## As5BGa2In2(100) (I-4m2), 4.0 Å film
HSE06 results
theoretical minimum direct band gap: 1.245 eV

## Ba2In2Zn3 (C2/m), neutral Zn vacancy (VZn) (6-fold site), 28-atom cell, from the pure elements
PBEsol results
defect formation energy: 0.7 eV

## AuRbS2Zn (C2/m)
HSE06 results
theoretical largest energy gap near the Fermi level: 2.737 eV
theoretical energy gap between occupied and unoccupied states: 2.737 eV

## Zn2GeSiN4 (I-4), In substituting for Ge, 1 in 4
DD-RSH-CAM results
theoretical largest energy gap near the Fermi level: 2.559 eV
theoretical energy gap between occupied and unoccupied states: 0.000 eV
total magnetic moment per cell: 1 μ_B
largest atomic spin magnetic moment: 0.197 μ_B

## GeO6Pd2 (C2/m)
HSEsol results
theoretical minimum direct band gap: 3.184 eV
directionally averaged hole effective mass (harmonic mean): 2.287 m_0

## As7Ga2In5 (Cm), Zn on the In site (ZnIn) (site 4 of 5), 1 in 15
vdW-DF3-opt2 results
remark: doubtful: it includes the strain energy of another functional's geometry
substitution energy E_sub: 0.4 eV

## Al2As3Ga (P6_3mc)
HSEsol results
theoretical minimum direct band gap: 1.822 eV

## Mo3NbS8 (Cm)
r²SCAN results
remark: doubtful: it includes the strain energy of another functional's geometry
formation energy from the elements: -1.1 eV/atom

## Se2TeY2 (C2/m)
mBEEF results
effective mass of electrons: 0.44 m_0

## CHfNTi (Pmm2), neutral Hf on the Ti site (HfTi) (next to 4 C and 2 N), 32-atom cell
PBEsol results
electronic density of states near the Fermi level (within about 0.4 eV): 0.271 states/eV per atom

## Nb2PtTe6 (C2/m)
rVV10 results
electronic density of states near the Fermi level (within about 0.4 eV): 0.326 states/eV per atom

## Cu2Sc2Sn (P4/mbm)
PBEsol results
compression modulus: 99 GPa

## FePd3Ti4(110) (P4/mmm), 10.0 Å film
HSE06 results
theoretical band gap: 0.0 eV

## AgPPd5 (P4/mmm), In on the Ag site (InAg), 1 in 4
r²SCAN results
substitution energy E_sub: -2.0 eV

## Co2Fe2NiPt (P3m1), neutral Ni on the Co site (NiCo) (11-fold site), 36-atom cell
r²SCAN+rVV10 results
electronic density of states near the Fermi level (within about 0.4 eV): 0.549 states/eV per atom
spin polarisation near the Fermi level: -54.69 %
total magnetic moment per cell: 62.18 μ_B
largest atomic spin magnetic moment: 3.130 μ_B

## C11b Cr2Al (I4/mmm), Zr substituting for Cr, 1 in 18
HSE06 results
electronic density of states near the Fermi level (within about 0.4 eV): 0.486 states/eV per atom

## CoIr3 (P-6m2), Ni on the Co site (NiCo), 1 in 9
MACE-MPA-0 (machine-learned potential) results
substitution energy E_sub: 0.0 eV

## BiKSeTe (R3m)
LDA results
remark: doubtful
directionally averaged hole effective mass (harmonic mean): 1.657 m_0

## BIr, (11-20)-oriented film, about 14 Å thick
LDA results
electronic density of states near the Fermi level (within about 0.2 eV): 0.448 states/eV per atom

## AgAlAu (Fmm2)
PBEsol results
cell volume per atom: 16 Å^3/atom

## Sc4WRu5 (P4/mmm), (110) surface, 8.9 Å film
optB88-vdW results
remark: doubtful: it includes the strain energy of another functional's geometry
E_surf: 2.2 J/m²

## Ge5SiSn6 (P3m1), Sb on the Sn site (SbSn) (site 4 of 6), 1 in 24
BEEF-vdW results
remark: doubtful: it includes the strain energy of another functional's geometry
substitution energy E_sub: 0.1 eV

## MoS6SnW (Cm)
HSE06+D3 results
cell volume per atom: 20 Å^3/atom

## YbPt2B (P6222), (11-20) surface, 3.6 Å film
r²SCAN+SOC results
remark: doubtful: it includes the strain energy of another functional's geometry
E_surf: 1.6 J/m²